Computed values

Q: What does DFT (PBEsol) give for vacancy-compensated Tm-doped Pca2₁ Hf0.5Zr0.5O2, Tm on 18.8% of cation sites and vacancies on 4.69% of O sites (fully relaxed, single Hf13Zr13Tm6O61 SQS) (remark: not checked against measurements; the polar phase is strongly distorted)?
A: The bulk modulus K (VRH) is 206 GPa and the Hill-averaged shear modulus is 85 GPa.

Task: estimate the r2SCAN+rVV10 result for the 10-cation-layer free-standing (11-20) slab of hexagonal wurtzite AlN (P63mc) (after in-plane lattice relaxation, areas referred to the as-cut slab, bare surfaces) (remark: not checked against measurements).
Answer: average cation Bader charge in cation layer 1 from the surface (averaged over both surfaces) 2.35 e, average cation Bader charge in cation layer 2 from the surface (averaged over both surfaces) 2.42 e, average cation Bader charge in cation layer 3 from the surface (averaged over both surfaces) 2.41 e, average cation Bader charge in cation layer 4 from the surface (averaged over both surfaces) 2.41 e and average cation Bader charge in cation layer 5 from the surface (averaged over both surfaces) 2.42 e

Q: What does LAK with a full core hole on r2SCAN geometries give for an O atom (neighbours In at 2.02 Å (which has 5 O), In at 2.05 Å (5 O), In at 2.17 Å (5 O); 2.24 Å from the defect) at an O vacancy (charge +2; the missing O was bonded to 3 In; nearest metals In at 2.3 Å, In at 2.6 Å, In at 2.7 Å, Ga at 2.8 Å and Ga at 3.1 Å) in amorphous InGaZnO4 (cooled at 3 K/ps) (1 eV broadening, energy scale calibrated to ZnO's measured peak) (remark: such values missed their lab check; a learned potential made the glass)?
A: The onset energy of the oxygen K-edge NEXAFS spectrum at the 0.25 Mb level is 531.10 eV, the center of gravity of the O K-edge absorption from 528 to 548 eV is 538.23 eV, the photon energy of the 1st of 3 absorption maxima at the oxygen K edge is 532.7 eV, the O K-edge photoabsorption peak location (no. 2 of 3) is 536.5 eV and the photon energy at the 3rd of 3 O K-edge absorption maxima is 538.1 eV.

Q: What does DFT (PBEsol) give for Si substituting for Co at the coincidence interface of B20 CoSi(001) with Ta-terminated WC-type TaN(0001) (8:21 surface-cell coincidence at 0° rotation, TaN strained by -0.5% and -1.5%, one antisite atom per 1.54 nm²) (remark: the same calculation in r2SCAN missed its lab check; an idealized interface, with no sites tried inside the TaN; the interface was relaxed in a higher electronic state; the conductor would break within itself first)?
A: The negative of the Rice–Wang embrittling potency for an antisite atom on the CoSi fracture surface is -0.80 eV.

Task: estimate the transition-state theory on HSE06-D3(BJ)//r2SCAN+rVV10 with a CCSD(T) cluster correction result for the etch step (*Si)SiBr3 → *SiBr + SiBr2(g) (SiBr2 leaving; once the site has reacted with 2 HBr) on Si(100)-2×1 with the dangling bond of every dimer atom saturated by one H (computational cell spanning 1.18 nm² in the surface plane) (remark: r2SCAN+rVV10 missed its lab check on barriers; the products lie above the transition state; the saddle may be that of another motion).
Answer: base-10 logarithm of the rate constant k (s⁻¹) for crossing the activation barrier at 25 °C -10.6, base-10 logarithm of the rate constant k (s⁻¹) for crossing the activation barrier at 250 °C -0.4 and base-10 logarithm of the rate constant k (s⁻¹) for crossing the activation barrier at 600 °C 5.0

Q: What does PBE0-D3(BJ)//ωB97X-D3(BJ) give for the product complex of the gas-phase reaction Si(OCH3)3(CH2CH2CH3) + Si(OH)(NH2)3 → Si(NH2)3(OSi(OCH3)2(CH2CH2CH3)) + CH3OH (singlet; second reactant: a molecular model of a silanol on nitride; surface modeled: silicon nitride) (remark: not checked against measurements)?
A: The H(298 K) − ΣH(free reactants, 298 K) is -64.5 kJ/mol.

Task: estimate the CCSD(T)//ωB97X-D3(BJ) result for gaseous NS (name: nitrogen monosulfide) (remark: not checked against measurements).
Answer: vertical IP 8.85 eV, adiabatic ionization energy 8.83 eV, EA_vert 0.93 eV and vertical detachment energy (VDE) of the anion 1.30 eV

Q: What does HSE06-D3(BJ)//r2SCAN+rVV10 give for the reaction AlH2* + F* + SiH4(g) → AlH3* + SiH3F(g) at the added Al atom (originally bonded to 5 F) on α-AlF3(01-12) with one added AlF3 unit (1.92 nm² cell) (remark: not checked against measurements; a state may be metastable)?
A: The ligand uptake energy (negative = exothermic) is 1.11 eV.

Task: estimate the r2SCAN+rVV10 result for Ti(NMe2)4 adsorbed on a free monolayer of WSe2 (adsorbed as the whole molecule, 0.66 per square nanometre) (remark: not checked against measurements).
Answer: E_slab+ads − E_slab − E_ads,free -0.68 eV

Task: estimate the r2SCAN with half a core hole result for an O atom (neighbours In at 2.07 Å (which has 4 O), In at 2.11 Å (5 O), In at 2.16 Å (6 O); 2.58 Å from the defect) at an O vacancy (charge 0; the missing O was bonded to 3 In; nearest metals In at 1.7 Å, In at 2.1 Å, In at 2.3 Å, In at 3.3 Å and In at 4.0 Å) in amorphous-phase In2O3 (1 eV smearing, energy calibration from the experimental ZnO peak position) (remark: such values missed their lab check; a learned potential made the glass; the structure isn't a minimum in HSE06; it may ionize in a larger cell).
Answer: onset energy of the oxygen K-edge NEXAFS spectrum at the 0.25 Mb level 530.65 eV, center of gravity of the O K-edge absorption from 528 to 548 eV 538.10 eV, photon energy of the 1st of 3 absorption maxima at the oxygen K edge 533.2 eV, O K-edge photoabsorption peak location (no. 2 of 3) 537.7 eV and photon energy at the 3rd of 3 O K-edge absorption maxima 539.9 eV

Q: What does transition-state theory on optB88-vdW//r2SCAN+rVV10 (no better than guessing on published processes) give for the initial uptake of RuO4 after the inhibitor butylamine (100 Pa; a layer with a one-molecule gap in each cell wherever it stays) on clean TiN(100) versus NH2/NH-terminated amorphous Si3N4 (4.3 and 4.3 nm⁻², respectively) (precursor pressure at the surface 10 Pa) (remark: r2SCAN+rVV10 missed its lab check on sticking probabilities; first steps on ideal surfaces, not a film's selectivity; one patch of a glass that a learned potential made; the limits are for a further step that takes 1 s or no time; the slab has a lower form; this approach missed its lab check on selectivity; uptake on Si3N4 is rough; uptake on TiN(100) is rough)?
A: The lower-bound estimate of the decadic logarithm of the uptake-rate ratio of TiN(100) to Si3N4 at 350 °C is 6.7 and the upper limit of lg(R_TiN(100)/R_Si3N4) at T = 350 °C is 8.4.

Task: estimate the HSE06 on r2SCAN+rVV10 geometries result for a stack of α-In2Se3-type Ga2Se3 (fourfold side down), α-In2Se3-type Ga2Se3 (fourfold side down) and α-In2Se3-type Ga2Se3 (fourfold side up) (bottom to top) in AbBcA BaAcB AcBbA stacking (sites lettered from the bottom, anions in capitals) (remark: not checked against measurements).
Answer: VBM vs. upper vacuum level (at 0.32 of Γ→M) -5.269 eV, share of the VBM partial charge density in layer 1 from the bottom 0.00 %, share of the VBM partial charge density in layer 2 from the bottom 49 %, share of the VBM partial charge density in layer 3 from the bottom 51 %, energy of the conduction band bottom at the zone centre with the top-side vacuum level set to zero -4.674 eV and layer-projected weight of the conduction band minimum (CBM) on layer 1 from the bottom 95 %